Mn2FeCo (space group F-43m), (110) surface by r2SCAN meta-GGA → E<sub>ad</sub> of O using r²SCAN -1.611 eV
MgFeIr (space group Imma), (101) surface by r2SCAN meta-GGA → E<sub>ad</sub> of O using r²SCAN -1.00 eV, E<sub>ad</sub> of N using r²SCAN 0.06 eV, r2SCAN adsorption energy of N relative to that of O 1.058 eV
Zr<sub>3</sub>Y<sub>2</sub>Ge<sub>4</sub> (space group P2<sub>1</sub>/c, No. 14), (001) surface plane, slab: large by r2SCAN meta-GGA → E<sub>ad</sub> of O using r²SCAN -3.42 eV
Ga<sub>2</sub>Mo<sub>3</sub>TaC<sub>2</sub> (space group P3m1, No. 156), (10-10) surface plane by r2SCAN meta-GGA → E<sub>ad</sub> of O using r²SCAN -1.87 eV, E<sub>ad</sub> of N using r²SCAN -1.65 eV, r2SCAN adsorption energy of N relative to that of O 0.224 eV
Nb2S3 (space group P21/m), (10-1) surface by r2SCAN meta-GGA → E<sub>ad</sub> of O using r²SCAN 0.15 eV, adsorption energy of OH calculated with the r²SCAN functional -0.16 eV, r2SCAN adsorption energy of O relative to that of OH 0.31 eV
Pd<sub>2</sub>NiTe<sub>2</sub> (space group Ibam, No. 72), (010) surface plane by r2SCAN meta-GGA → E<sub>ad</sub> of O using r²SCAN 2.48 eV, adsorption energy of CO calculated with the r²SCAN functional -0.25 eV, r2SCAN adsorption energy of O relative to that of CO 2.728 eV
Hf<sub>3</sub>Mg<sub>5</sub> (space group P4/mmm, No. 123), (001) surface plane by r2SCAN meta-GGA → E<sub>ad</sub> of O using r²SCAN -2.312 eV
Fe5Co3 (space group Im-3m), (110) surface by r2SCAN meta-GGA → E<sub>ad</sub> of O using r²SCAN -1.022 eV
Al<sub>2</sub>Co (space group Fd-3m, No. 227), (110) surface plane, slab: large by r2SCAN meta-GGA → E<sub>ad</sub> of O using r²SCAN -1.606 eV
YScZr8N10 (space group P4/m), (001) surface, slab: large by r2SCAN meta-GGA → E<sub>ad</sub> of O using r²SCAN -1.556 eV
η-Ta2N3 (space group Pnma), (100) surface by r2SCAN meta-GGA → E<sub>ad</sub> of O using r²SCAN -0.589 eV
CrB-type CoY (space group Cmcm, No. 63), (010) surface plane by r2SCAN meta-GGA → E<sub>ad</sub> of O using r²SCAN -2.26 eV, E<sub>ad</sub> of C using r²SCAN 1.78 eV, r2SCAN adsorption energy of C relative to that of O 4.032 eV
Ni<sub>7</sub>Fe<sub>5</sub> (space group P4/mmm, No. 123), (113) surface plane, slab: large by r2SCAN meta-GGA → E<sub>ad</sub> of O using r²SCAN -0.792 eV
GaCo<sub>4</sub>Fe<sub>2</sub>Si (space group R-3m, No. 166), (11-20) surface plane by r2SCAN meta-GGA → E<sub>ad</sub> of O using r²SCAN -0.56 eV, E<sub>ad</sub> of N using r²SCAN -0.69 eV, r2SCAN adsorption energy of N relative to that of O -0.131 eV
Th<sub>2</sub>S<sub>3</sub> (space group Pnma, No. 62), (101) surface plane by r2SCAN meta-GGA → E<sub>ad</sub> of O using r²SCAN -3.25 eV, adsorption energy of OH calculated with the r²SCAN functional -2.76 eV, r2SCAN adsorption energy of O relative to that of OH -0.48 eV
L12 Pd<sub>3</sub>Fe, (111) surface plane, slab: large by r2SCAN meta-GGA → E<sub>ad</sub> of O using r²SCAN 0.51 eV, adsorption energy of CO calculated with the r²SCAN functional -1.49 eV, r2SCAN adsorption energy of O relative to that of CO 1.995 eV
Ni<sub>2</sub>SrGe (space group P6<sub>3</sub>/mmc, No. 194), (0001) surface plane by r2SCAN meta-GGA → E<sub>ad</sub> of O using r²SCAN -1.42 eV, E<sub>ad</sub> of N using r²SCAN -0.13 eV, r2SCAN adsorption energy of N relative to that of O 1.288 eV
OsSe<sub>2</sub> (space group Pa-3, No. 205), (100) surface plane by r2SCAN meta-GGA → E<sub>ad</sub> of O using r²SCAN 1.525 eV, adsorption energy of OOH calculated with the r²SCAN functional 3.27 eV, r2SCAN adsorption energy of O relative to that of OOH -1.75 eV
Bi<sub>2</sub>Pd<sub>3</sub>Ba (space group C2/m, No. 12), (100) surface plane by r2SCAN meta-GGA → E<sub>ad</sub> of O using r²SCAN -0.193 eV, adsorption energy of OOH calculated with the r²SCAN functional 2.25 eV, r2SCAN adsorption energy of O relative to that of OOH -2.44 eV
Ir<sub>5</sub>Fe<sub>3</sub> (space group Cmmm, No. 65), (221) surface plane by r2SCAN meta-GGA → E<sub>ad</sub> of O using r²SCAN -0.18 eV, E<sub>ad</sub> of N using r²SCAN -0.76 eV, r2SCAN adsorption energy of N relative to that of O -0.584 eV
pyrite-type FeTe<sub>2</sub> (space group Pa-3, No. 205), (210) surface plane, slab: large by r2SCAN meta-GGA → E<sub>ad</sub> of O using r²SCAN 0.961 eV
AlAuV<sub>6</sub> (space group Pm-3, No. 200), (100) surface plane, slab: large by r2SCAN meta-GGA → E<sub>ad</sub> of O using r²SCAN -3.047 eV
Ni<sub>4</sub>NbZr<sub>4</sub>P<sub>4</sub> (space group I4/m, No. 87) by r2SCAN meta-GGA (remark: −1.73 eV on another face) → E<sub>ad</sub> of O using r²SCAN -3.22 eV
CuGeAsSe (space group R3m), (0001) surface by r2SCAN meta-GGA → E<sub>ad</sub> of O using r²SCAN 0.973 eV, adsorption energy of OOH calculated with the r²SCAN functional 4.13 eV, r2SCAN adsorption energy of O relative to that of OOH -3.15 eV